| formula | space group | case | method | remark | result |
|---|---|---|---|---|---|
| Sc4Te4Se | C2/m | (110) facet, 11.3 Å film | SG4 | - | density of states within about 0.2 eV of the Fermi level 0.564 states/eV per atom |
| V2Au | Fmmm | - | r2SCAN | - | lattice constant a 3.300 Å; lattice constant b 4.142 Å; lattice constant c 12.81 Å; density 11.33 g/cm³; mean distance to the nearest neighbour 2.583 Å; mean distance from V to its 12 nearest neighbours 2.751 Å |
| LiMnO2 (lithium manganese oxide) | Fddd | Zn(Li), 1 in 8 | PBEsol | - | substitution energy 2.78 eV |
| La-Zn-Sn compound La3Zn2Sn2 | Immm | neutral V(La) (7-fold site), 35-atom cell | AM05 | - | density of states within about 0.4 eV of the Fermi level 0.849 states/eV per atom |
| RhPoBr | C2/m | - | r2SCAN+rVV10 | doubtful: it includes the strain energy of another functional's geometry | formation energy -0.52 eV per atom |
| VPt3S4Se4 | Pm | sheet, 1 layer | rVV10 | - | cleavage energy 0.53 J/m² |
| Ca-Au-Cd compound CaAu4Cd2 | I4/mmm | Pd(Au), 1 in 16 | r2SCAN | - | density of states within about 0.4 eV of the Fermi level 0.282 states/eV per atom |
| VOF2 | Imm2 | sheet, 3 layers | r2SCAN+D3(BJ) | - | cleavage energy 0.31 J/m² |
| U2SbN2 | I4/mmm | - | r2SCAN+SOC | - | density of states within about 0.4 eV of the Fermi level 0.795 states/eV per atom; largest spin moment on one atom 1.496 μB; largest orbital moment on one atom, in size 1.218 μB |
| Zr2MoCu | Fm-3m | V substituting for Mo, 1 in 8 | HSE06 | - | density of states within about 0.4 eV of the Fermi level 0.589 states/eV per atom; spin polarisation near the Fermi level -2.07 %; largest spin moment on one atom 2.708 μB |
| Rh-Co compound RhCo | P4/mmm | (110) facet, 9.2 Å film | PBEsol | - | density of states within about 0.2 eV of the Fermi level 1.764 states/eV per atom; spin polarisation near the Fermi level -27.43 %; largest spin moment on one atom 1.829 μB |
| ZrCoSi3 (zirconium cobalt silicide) | Cmmm | (100) facet, 3.8 Å film | PBEsol+SOC | doubtful | work function 4.56 eV |
| W4STe7 | Cm | - | r2SCAN+rVV10 | - | calculated widest gap near the Fermi level 0.739 eV; calculated gap between filled and empty levels 0.739 eV |
| AuCu6Sn5 | P-6m2 | neutral Au-on-Sn antisite (site 3 of 3), 36-atom cell | optB88-vdW | - | density of states within about 0.4 eV of the Fermi level 0.364 states/eV per atom |
| Ta2Mo3S10 | - | sheet | HSE06 | - | work function 6.08 eV |
| La2AgCu4Ge3 (lanthanum silver copper germanide) | P-4m2 | neutral V(Ge) (5-fold site), 30-atom cell | PBEsol | - | density of states within about 0.4 eV of the Fermi level 0.439 states/eV per atom |
| corundum-type V2O3 | - | - | PBEsol+DMFT | - | largest lasting moment of a d shell in the paramagnet 1.623 μB; largest instantaneous moment of a d shell 2.060 μB |
| purple plague (AuAl2) | Fm-3m | (311) facet, 16.3 Å film | r2SCAN | - | work function 4.66 eV |
| Y2Cu7Al | P-4m2 | Ag substituting for Cu (site 2 of 5), 1 in 28 | GAM | - | substitution energy 0.04 eV |
| Au2Cu2SnSb (gold copper tin antimonide) | I4mm | (100) facet, 6.2 Å film | r2SCAN | - | mean distance to the nearest neighbour 2.638 Å; distance between the film's outermost nuclei 4.466 Å; shortest distance between two atoms 2.579 Å |
| Ba-Sr-Pd compound BaSr3Pd | I4mm | (100) facet, 12.1 Å film | BLYP | - | density of states within about 0.2 eV of the Fermi level 0.585 states/eV per atom |
| Ta-Cr-Ru compound Ta6CrRu | I4/mmm | - | MACE-MPA-0 (machine-learned potential) | - | lowest optical phonon at the zone centre (negative if imaginary) 102.2 cm⁻¹ |
| Nb5Te4 | I4/m | Al substituting for Nb (7-fold site), 10% Al | optB88-vdW | - | density of states within about 0.4 eV of the Fermi level 0.470 states/eV per atom |
| SrIrNiSb2 (strontium iridium nickel antimonide) | - | (100)-oriented film, about 11 Å thick (on the ordered crystal's own axes), with Ru for the outermost Ir | PBEsol | - | density of states within about 0.2 eV of the Fermi level 0.713 states/eV per atom |
| Ta-Mo compound Ta3Mo | Immm | (010) facet, 4.6 Å film | r2SCAN | - | mean distance to the nearest neighbour 2.665 Å; distance between the film's outermost nuclei 2.233 Å; shortest distance between two atoms 2.585 Å |
| MgRh2In | Cmcm | - | AM05 | - | volume 15.4 Å³ per atom |
| Pd6CuGa5 | P2/m | (001) surface, 18.4 Å film | HSE06 | - | density of states within about 0.2 eV of the Fermi level 0.284 states/eV per atom |
| Nb-Mo-Al compound NbMo2Al8 | C2/m | (100) facet, 9.1 Å film | HSE12s | - | density of states within about 0.2 eV of the Fermi level 0.372 states/eV per atom |
| Li6UO6 (lithium uranium oxide) | R-3m | (10-11) facet, 5.2 Å film | PBEsol | - | ionization potential 4.70 eV |
| Ag2ClBr | Fmm2 | (010) facet, 17.7 Å film | PBEsol+D3(BJ) | - | calculated band gap 1.51 eV |
| YHBrI | P-6m2 | La(Y) (site 2 of 2), 1 in 8 | optB88-vdW | doubtful: it includes the strain energy of another functional's geometry | substitution energy 0.03 eV |
| NaCuF3 (sodium copper fluoride) | Pnma | (100) facet, 8.3 Å film | r2SCAN | - | calculated band gap 1.12 eV |